First-principles data

[HSE12s] Gd3GaO (Pm-3m), -1.2% uniaxial strain along [001] (remark: not the ground state): near-Fermi-level density of states (DOS, window half-width ≈ 0.2 eV) = 0.472 states/eV per atom, spin polarisation of the electronic states near the Fermi level = 41.35 %, largest atomic spin magnetic moment = 7.187 μ_B, strain energy per atom = 1.089 meV per atom, stress along the uniaxial loading direction (positive for tension) = -1.254 GPa
[DFT-LDA] gamma′-Co3Nb: near-Fermi-level density of states (DOS, window half-width ≈ 0.2 eV) = 1.000 states/eV per atom, mean Fermi velocity ⟨v_F⟩ = 2.687 10⁵ m/s
[vdW-DF3-opt2] B11 AuTi (P4/nmm): near-Fermi-level density of states (DOS, window half-width ≈ 0.2 eV) = 0.528 states/eV per atom, mean Fermi velocity ⟨v_F⟩ = 4.235 10⁵ m/s
[revTPSS] Sn3MgSr (I-4m2): near-Fermi-level density of states (DOS, window half-width ≈ 0.2 eV) = 0.494 states/eV per atom
[vdW-DF3-opt1] InZr4B2Se (P-6m2): near-Fermi-level density of states (DOS, window half-width ≈ 0.2 eV) = 0.501 states/eV per atom
[HISS] YCuZn (Cmcm), on the lattice of YPdZn: near-Fermi-level density of states (DOS, window half-width ≈ 0.2 eV) = 0.476 states/eV per atom
[WC] Sc6Y2C (Fm-3m): near-Fermi-level density of states (DOS, window half-width ≈ 0.2 eV) = 1.687 states/eV per atom
[vdW-DF2] MoTiSi2C4 (P3m1): near-Fermi-level density of states (DOS, window half-width ≈ 0.2 eV) = 0.260 states/eV per atom, Hill-averaged shear modulus G_H = 87.16 GPa, Hill-averaged Young's modulus = 223.2 GPa, stiffness matrix element C11 = 309.1 GPa, stiffness matrix element C12 = 104.1 GPa, stiffness matrix element C13 = 94.32 GPa